Computed values

| Formula | Case | Method | Remark | Log10 of the uptake rate on oxidised Mo over that on HfO2 (250 °C) |
|---|---|---|---|---|
| Mo native oxide (a-MoO₃ model, OH density 4.1 nm⁻²) versus a-HfO₂ (OH density 6.7 nm⁻²) | initial uptake of MoO2Cl2 after the inhibitor 3-hexyne (100 Pa; a full layer wherever it stays), precursor at 10 Pa | transition-state theory on optB88-vdW//r²SCAN+rVV10 (no better than guessing on published processes) | r2SCAN+rVV10 missed its lab check on sticking probabilities; first steps on ideal surfaces, not a film's selectivity; one patch of a glass that a learned potential made; this approach missed its lab check on selectivity; uptake on oxidised Mo is rough | -5.9 |